Formula, Functional, Result
"Ta_Al in Al3Ti(110) (Al termination, depth 4.0 Å)", rev-vdW-DF2, height h of Ta above the top atoms of the bare surface -3.94 Å; off-site displacement of Ta 0.03 Å; shortest Ta–Ti distance 2.76 Å; shortest Ta–Al distance 2.85 Å; Bader charge of the tantalum atom -0.55 e; maximum host-atom displacement 0.12 Å
substitutional Ta impurity at a lattice site 4.6 Å beneath the (100) surface of W, rev-vdW-DF2, height h of Ta above the top atoms of the bare surface -4.64 Å; off-site displacement of Ta 0.01 Å; shortest Ta–W distance 2.74 Å; Bader charge of the tantalum atom 0.68 e; maximum host-atom displacement 0.02 Å
Si-terminated Mo3Si(110) with one Mo atom 0.6 Å below the surface replaced by Ta, rev-vdW-DF2, height h of Ta above the top atoms of the bare surface -0.49 Å; off-site displacement of Ta 0.08 Å; shortest Ta–Mo distance 2.57 Å; shortest Ta–Si distance 2.64 Å; Bader charge of the tantalum atom 0.87 e; maximum host-atom displacement 0.06 Å
Ta in place of one Si atom 2.5 Å below the Si-terminated tetragonal WSi2(112) surface, rev-vdW-DF2, height h of Ta above the top atoms of the bare surface -2.42 Å; off-site displacement of Ta 0.13 Å; shortest Ta–Si distance 2.65 Å; shortest Ta–W distance 2.66 Å; Bader charge of the tantalum atom 0.88 e; maximum host-atom displacement 0.49 Å